At the r2SCAN+rVV10 level, Pca2₁ HfO₂ with 6.25% Y on cation sites, compensated by vacancies on 1.56% of O sites ((111) film at -2% biaxial strain, one quasi-random Hf30Y2O63 cell, single domain, axis 1 the long one and 3 along the polarization as counted from fluorite) shows a clamped-ion piezoelectric constant e33 of 0.59 C/m², an internal-strain part of the piezoelectric constant e33 of -2.22 C/m² and a clamped-ion elastic constant C33 of 467 GPa.
At the r2SCAN+rVV10 level, Pca2₁ HfO₂ with Ga on 12.5% and Ta on 12.5% of the cation sites (stress-free, one quasi-random Hf24Ga4Ta4O64 cell, single domain, axis 1 the long one and 3 along the polarization as counted from fluorite) (remark: functionals disagree widely) shows a clamped-ion piezoelectric constant e33 of 0.58 C/m² and an internal-strain part of the piezoelectric constant e33 of -2.41 C/m².
At the r2SCAN+rVV10 level, wurtzite ZnO with Mg on 4.17% of the cation sites (stress-free, one quasi-random Zn46Mg2O48 cell, single domain) shows a clamped-ion piezoelectric constant e33 of -0.66 C/m², an internal-strain part of the piezoelectric constant e33 of 2.00 C/m² and a clamped-ion elastic constant C33 of 311 GPa.
At the r2SCAN+rVV10 level, polar orthorhombic (Pca21) Hf0.5Zr0.5O2 with Al on 6.25% of the cation sites and compensating vacancies on 1.56% of the O sites ((001) film at +2% biaxial strain, one quasi-random Hf15Zr15Al2O63 cell, single domain, axis 1 the long one and 3 along the polarization as counted from fluorite) shows a clamped-ion piezoelectric constant e33 of 0.49 C/m², an internal-strain part of the piezoelectric constant e33 of -2.30 C/m² and a clamped-ion elastic constant C33 of 423 GPa.
At the r2SCAN+rVV10 level, polar orthorhombic (Pca21) ZrO2 with S on 6.25% of the anion sites (stress-free, Zr32O60S4 cell, single domain, axis 1 the long one and 3 along the polarization as counted from fluorite) shows a clamped-ion piezoelectric constant e33 of 0.51 C/m², an internal-strain part of the piezoelectric constant e33 of -2.25 C/m² and a clamped-ion elastic constant C33 of 377 GPa.
At the r2SCAN+rVV10 level, wurtzite AlN with 16.7% Sc on the cation sublattice ((0001) film at +1% biaxial strain, one quasi-random Al40Sc8N48 cell, single domain) shows a clamped-ion piezoelectric constant e33 of -0.42 C/m², an internal-strain part of the piezoelectric constant e33 of 2.70 C/m² and a clamped-ion elastic constant C33 of 397 GPa.
According to r2SCAN+rVV10, Sr and Ge co-doped wurtzite AlN (4.17% and 4.17% of cation sites, respectively) (stress-free, one quasi-random Al44Sr2Ge2N48 cell, single domain) has a clamped-ion piezoelectric constant e33 of -0.45 C/m², an internal-strain part of the piezoelectric constant e33 of 1.94 C/m² and a clamped-ion elastic constant C33 of 452 GPa.
According to r2SCAN+rVV10, polar orthorhombic (Pca21) Hf0.5Zr0.5O2 with Ta on 6.25% of the cation sites and N on 3.12% of the anion sites (stress-free, one quasi-random Hf15Zr15Ta2O62N2 cell, single domain, axis 1 the long one and 3 along the polarization as counted from fluorite) has a clamped-ion piezoelectric constant e33 of 0.64 C/m², an internal-strain part of the piezoelectric constant e33 of -2.06 C/m² and a clamped-ion elastic constant C33 of 447 GPa.
According to r2SCAN+rVV10, Pca2₁ HfO₂ with Ca on 6.25% and Mo on 6.25% of the cation sites (stress-free, one quasi-random Hf28Ca2Mo2O64 cell, single domain, axis 1 the long one and 3 along the polarization as counted from fluorite) has a clamped-ion piezoelectric constant e33 of 0.61 C/m², an internal-strain part of the piezoelectric constant e33 of -2.19 C/m² and a clamped-ion elastic constant C33 of 445 GPa.
At the r2SCAN+rVV10 level, Hf₀.₅Zr₀.₅O₂:Ce (Pca2₁, Ce on 12.5% of cation sites) ((111) film at +2% biaxial strain, one quasi-random Hf14Zr14Ce4O64 cell, single domain, axis 1 the long one and 3 along the polarization as counted from fluorite) shows a clamped-ion piezoelectric constant e33 of 0.61 C/m², an internal-strain part of the piezoelectric constant e33 of -2.13 C/m² and a clamped-ion elastic constant C33 of 405 GPa.
At the r2SCAN+rVV10 level, Zn and Ti co-doped wurtzite AlN (12.5% and 12.5% of cation sites, respectively) (stress-free, one quasi-random Al36Zn6Ti6N48 cell, single domain) shows a clamped-ion piezoelectric constant e33 of -0.62 C/m², an internal-strain part of the piezoelectric constant e33 of 2.37 C/m² and a clamped-ion elastic constant C33 of 432 GPa.
At the r2SCAN+rVV10 level, wurtzite AlN with Mg on 8.33% of the cation sites and Hf on 8.33% of the cation sites ((0001) film at -3% biaxial strain, one quasi-random Al40Mg4Hf4N48 cell, single domain) shows a clamped-ion piezoelectric constant e33 of -0.60 C/m², an internal-strain part of the piezoelectric constant e33 of 1.89 C/m² and a clamped-ion elastic constant C33 of 491 GPa.